NaPuO(AsO4) [C2/c] | r2SCAN | calculated energy gap 0.91 eV